First-principles data

substrate-free Hf<sub>0.5</sub>Zr<sub>0.5</sub>O<sub>2</sub> film with a thickness of 6 cation layers, cut parallel to the (001) plane of the polar Pca21 crystal, polar axis c, Hf and Zr in alternate planes, with 2 × (O replaced by NH) on each face per 26 Å² cell, faces named by its polarization as cut by r2SCAN+rVV10 (remark: not checked against measurements; the film left that phase as it relaxed, and what it became depends on the search) => average M–O_3c bond length on the negative polar face 2.07 angstrom, average Bader charge of O bonded to 3 cations at the negative polar face -1.29 e
rock-salt MgO with 4 Be for Mg in 16 formula units, one quasi-random cell, (111) film at -2% biaxial strain, space group P1, pseudocubic axes a ≤ b ≤ c, single domain at 0 K and fixed strain by r2SCAN+rVV10 with PBEsol's Born charges and ε∞ (remark: not checked against measurements; for one orientation of the dopants; r2SCAN+rVV10 misses the rise in permittivity seen in real (Be,Mg)O films) => out-of-plane dielectric constant between fields of ±1 MV/cm 9.92, out-of-plane induced polarization at 1 MV/cm (stiffer sense) 0.79 μC/cm2, out-of-plane energy storage density at 1 MV/cm (stiffer polarity) 0.39 J/cm³
scandium trialuminide (Al<sub>3</sub>Sc) [No. 221], Nb<sub>Al</sub> by PBEsol on r2SCAN geometries (remark: not checked against measurements) => solution energy of Nb relative to bulk Nb and bulk Al 1.05 eV
H-terminated Si(100)-(2×1) (one H per dimer atom), C atom (in C5H5Co; bonded to H, 2 C and Co; one of 5 alike) of the adsorbed product of the step Si-H* + CoCp2 → Si-Co(C5H5)* + CpH, coverage 0.85 per nm² by r2SCAN ΔSCF on r2SCAN+rVV10 geometries (remark: not checked against measurements; the product may have lower forms) => C 1s initial-state shift vs. C bound to 4 H in CH<sub>4</sub>(g) 1.92 eV
InGaZnO4 [P2/m], N on O's site next to interstitial F, with its cations ordered, in its lowest form at each charge by HSE (remark: the pair may not be bound; the supercell may bias an open shell's anisotropy; not checked against measurements) => formation enthalpy change ΔH<sub>f</sub> of the defect (q = -1, E<sub>F</sub> = E<sub>VBM</sub>) at -1.5% hydrostatic volumetric strain 137 meV, formation enthalpy change ΔH<sub>f</sub> of the defect (q = -1, E<sub>F</sub> = E<sub>VBM</sub>) at +1.5% hydrostatic volumetric strain -140 meV, E<sub>form</sub>(ε<sub>biax</sub> = -2%) − E<sub>form</sub>(ε<sub>biax</sub> = 0), (001) plane, q = -1, E<sub>F</sub> = E<sub>V</sub> 372 meV, E<sub>form</sub>(ε<sub>biax</sub> = +2%) − E<sub>form</sub>(ε<sub>biax</sub> = 0), (001) plane, q = -1, E<sub>F</sub> = E<sub>V</sub> -370 meV, formation energy change ΔE<sub>form</sub> at the VBM for defect charge -1 (uniaxial stress ∥ [100], -1% strain) 38 meV, formation energy change ΔE<sub>form</sub> at the VBM for defect charge -1 (uniaxial stress ∥ [100], +1% strain) -34 meV
dipolar dissociation (DD) channel e⁻ + SiH(NH<sub>2</sub>)<sub>2</sub> → [NH<sub>2</sub>]⁻ + [SiH(NH<sub>2</sub>)]⁺ + e⁻ (gas phase) by CCSD(T)//ωB97X-D3(BJ) (remark: not checked against measurements) => minimum energy thermochemically required for the reaction at 0 K 10.50 eV
gas-phase dissociative ionization e⁻ + GeH2Et2 → GeHEt2 + H⁺ + 2 e⁻ by ωB97M-V//ωB97X-D3(BJ) (remark: not checked against measurements) => minimum energy thermochemically required for the reaction at 0 K 17.04 eV
one V atom on suspended single-layer 1H-MoS<sub>2</sub> with two adjacent S2 double vacancies, each an empty column, at its deepest site by r2SCAN+rVV10 => magnitude of z relative to the sheet midplane 1.67 angstrom, net atomic charge of V from Bader analysis 1.04 e, V magnetic moment (Hirshfeld) 0.09 μ_B, net magnetic moment (spin) 1 μ_B, shortest V–S distance d<sub>min</sub> 2.29 angstrom, shortest V–Mo distance d<sub>min</sub> 2.31 angstrom